Simulation summary

Ta3Nb3W2C4 [P3m1], P substituting for C (next to 3 Nb and 3 W), 1 in 16 by BEEF-vdW -> density of states within about 0.4 eV of the Fermi level 0.399 states/eV per atom
(100)-oriented MgHfZn surface [P4/nmm, No. 129], 9.6 Å thick by DFT (r2SCAN) -> surface energy 1.5 J/m²
Zr3TaC2N2 [R-3m], neutral N-on-C antisite, 32-atom cell, from the pure elements by r2SCAN+SOC (remark: doubtful: it includes the strain energy of another functional's geometry) -> formation energy -1.2 eV
(010)-oriented SrInClBr2 surface [P21/m, No. 11], 9.4 Å thick by hybrid DFT (HSE06) -> surface energy 0.2 J/m²